Simulation summary

formula  system  theory  remark  energy measured from the monoclinic (P21/c) bulk and a reservoir of free H₂O at 0 K [meV per cation]
freestanding (010)-oriented Hf₀.₅Zr₀.₅O₂ thin film 6 cation layers thick, cut from the ferroelectric orthorhombic Pca2_1 phase  [001] polar axis, Hf and Zr on alternating atomic planes, H₂O adsorbed on both surfaces at 4 per 27 Å² each  HSE06 on r²SCAN+rVV10 geometries  not checked against measurements  -118.6
a free-standing (101) film of 8 cation layers cut from tetragonal (P42/nmc) HfO2  indexed on a 3.6 × 3.6 × 5.2 Å cell, with 4 H2O taken up on each face per 45 Å² cell  one-shot HSE06 on r²SCAN+rVV10 orbitals and geometries  not checked against measurements; it may have no barrier to the lower form; only metastable  125.0